First-principles data

BaCu2HfS4 in I222 by r²SCAN => n-type DOS effective mass 1.9 m0, N$_C$ (300 K) 6.3e+19 per cm³, gap to the next-higher conduction band 0.33 eV, effective mass (holes) 0.70 m0, DOS effective mass m*$_{DOS}$ (holes) 0.76 m0, N$_V$ (300 K) 1.7e+19 per cm³
LaRh$_3$Si$_2$ in Imma by r²SCAN => resistivity–mean free path product along the worst axis 59.8 ×10⁻¹⁶ Ω m²
Sr$_2$FeIr$_2$ in Immm by r²SCAN => nearest-neighbour Fe–Ir distance 2.55 Å, nearest-neighbour Sr–Ir distance 3.16 Å
LiSc2I6 in P-1 by r²SCAN+rVV10 => DOS effective mass m*$_{DOS}$ (holes) 7.6 m0, N$_V$ (300 K) 5.3e+20 per cm³, separation of the two highest valence bands in the VBM spin channel 0.15 eV